DFT results

formula, symmetry, theory, result
monoclinic HgLa2S4, "C2/m, #12", r²SCAN+rVV10, minimum Hg–S interatomic distance 2.32 Å; minimum La–S interatomic distance 2.78 Å
orthorhombic FeSi2Zr2, "Immm, #71", r2SCAN, minimum Fe–Si interatomic distance 2.36 Å; minimum Zr–Si interatomic distance 2.78 Å